DFT results

| Crystal | Space group | Method | Result |
|---|---|---|---|
| rhombohedral ordered K₀.₅Na₀.₅Cl | R3̄m, No. 166 | r2SCAN+rVV10 | electron DOS effective mass 0.43 m0; effective density of states in the conduction band at 300 K 7e+18 per cm³; energy separation to the next conduction band 2.02 eV; hole effective mass mh* 3.8 m0; density of states effective mass of holes 5.6 m0; valence band effective density of states Nv at 300 K 3.3e+20 per cm³ |
| tetragonal Ti₃Mn | P4/mmm, No. 123 | r2SCAN | zz component of the Mn electric-field-gradient tensor in its principal axis system 1.00 ×10²¹ V/m²; η of the EFG at Mn 0.00; magnitude of CQ(Mn) 7.94 MHz; frequency of the uppermost Mn NQR line 2.38 MHz |
| hexagonal RbTlY₂S₄ | P6̄m2, No. 187 | r2SCAN+rVV10 shifted to the HSE06 gap | static index of refraction (electronic only) 2.35; electronic contribution to the dielectric constant 5.50; RI at 589 nm 2.48; double refraction at long wavelengths 0.005; birefringence value (Δn) at λ = 589 nm 0.006; reciprocal dispersive power 14 |
| hexagonal Y₃PdZn₃Si₂ | P6̄2m, No. 189 | r2SCAN | unscreened Drude plasma energy 2.83 eV; minimum principal-axis bare plasma energy ħω_p,min 2.60 eV; lowest volume plasmon energy Ep 14.25 eV; solar absorptance at zero transmittance 50 %; T_lum (film thickness 10 nm) 25 %; hyperbolic bandwidth 0.00 eV |
| tetragonal Sc₂MgCo₂ | P4/m, No. 83 | r2SCAN | zz component of the Sc electric-field-gradient tensor in its principal axis system 2.62 ×10²¹ V/m²; η of the EFG at Sc 0.40; magnitude of CQ(Sc) 13.9 MHz; frequency of the uppermost Sc NQR line 2.93 MHz; zz component of the Co electric-field-gradient tensor in its principal axis system -2.36 ×10²¹ V/m²; η of the EFG at Co 0.25 |
| tetragonal CuGaCl₄ | P4̄2c, No. 112 | HSE06 | theoretical minimum direct band gap 3.84 eV; theoretical Eg (with SOC) 3.74 eV |
| monoclinic CsLiSnAs₂ | C2/m, No. 12 | r2SCAN+rVV10 | energy separation ΔE to the next valence band 0.23 eV |
| hexagonal LaPd₃PtB | P6/mmm, No. 191 | r2SCAN | magnitude of CQ(B) 0.515 MHz; frequency of the uppermost B NQR line 0.258 MHz |
| K2USb2S6 | C2/m | r2SCAN+rVV10 | effective electron mass in the a direction 8.9 m0; electron effective mass along b 12 m0 |
| BaPdTe | P63/mmc | r2SCAN+rVV10 | E_above_hull 48 meV/atom; atomisation energy per atom 4.42 eV/atom; ρ 7.13 g/cm³; formation energy with SOC -1.351 eV/atom |
| tetragonal Li₂Ti₂RhIrGa₂ | P4̄m2, No. 115 | r2SCAN | Bader volume averaged over Li sites 3.1 Å3; Bader volume averaged over Ti sites 11.0 Å3; Bader volume averaged over Rh sites 23.9 Å3; Bader volume averaged over Ir sites 26.5 Å3; Bader volume averaged over Ga sites 16.5 Å3 |
| cubic Tl₃(SeO₄)F | P4̄3m, No. 215 | r2SCAN | mean atomic volume 20.4 A^3/atom |
| monoclinic K₂Cu₂GeBr₆ | C2/m, No. 12 | r2SCAN+rVV10 shifted to the HSE06 gap | theoretical absorption threshold measured from the band-gap energy 0.22 eV; direct absorption onset at α = 10 μm⁻¹ 3.11 eV; absorption coefficient at 589 nm from direct transitions 0.00 per μm; ideal solar cell efficiency η (thickness L = 0.5 μm, direct absorption) 7.4 % |
| orthorhombic LuNiGe₂ | Immm, No. 71 | r2SCAN | Bader volume averaged over Lu sites 14.6 Å3; Bader volume averaged over Ni sites 14.3 Å3; Bader volume averaged over Ge sites 19.2 Å3 |
| alpha-KYW₂O₈ | - | r2SCAN shifted to the HSE06 gap | direct absorption onset at α = 1 μm⁻¹ 5.32 eV; theoretical absorption threshold measured from the band-gap energy 0.14 eV; direct absorption onset at α = 10 μm⁻¹ 5.43 eV; absorption coefficient at 589 nm from direct transitions 0.00 per μm; ideal solar cell efficiency η (thickness L = 0.5 μm, direct absorption) 0.0 % |
| triclinic KMn(PO₄)₂ | P1̄, No. 2 | r2SCAN+U | magnetic polarization J 0.16 T |